Computed values

With r2SCAN ΔSCF on r2SCAN+rVV10 geometries, we obtain for a C atom (in C4H9O2Sb; bonded to H, O and C) of the adsorbed product of the step O-Sb(OEt)2* + H → O-Sb(OEt)(OCHMe)* + H2 (earlier: Sb(OEt)3 binds at O-H and loses OEt as EtOH) on (101) face of alpha-cristobalite SiO₂ carrying 4.9 hydroxyls per square nanometre as single silanols (coverage 0.61 × 10¹⁴ cm⁻²) (remark: not checked against measurements; the product may have lower forms; about the mean of a spin-split line) an initial-state part of the C 1s shift (relative to C bonded to 2 H, O and C in gaseous Sb(OEt)3) of 0.00 eV.